DFT results

## Li2Ta2Se3S in P3m1
DFT-PBEsol results
lattice parameter along the a axis: 3.423 Å
c-axis length: 13.39 Å
crystal density: 7.884 g/cc
avg. NN distance rNN: 2.563 Å

## Ta4MoFe3 in I4/mmm
MACE-MPA-0 (machine-learned potential) results
elastic modulus C44: 74.29 GPa
ν_VRH: 0.334
longitudinal sound velocity vl (polycrystalline): 4.953 km/s
transverse wave speed cT in a polycrystalline solid: 2.474 km/s
Debye temperature from elastic wave velocities: 334.5 K